First-principles data

With Stillinger-Weber (force field), we obtain for monoclinic ordered Cd0.5Hg0.25Zn0.25Te (Cm) an average volume per atom of 32.4 Å³ per atom.